compound  symmetry  case  method  remark  ionization potential (IP) [eV]
trigonal AlSiO3  #162  (10-10) slab, 4.1 Å film  vdW-DF3-opt2  -  5.90
In2HfSe3  P21/m  sheet, 2 layers  r2SCAN+rVV10  -  4.19
Sn2HfSiO6  R3  sheet, 4 layers  optB88-vdW  doubtful  4.50
rhombohedral La2AsBi  #166  (11-20) slab, 8.9 Å film  BEEF-vdW  -  3.76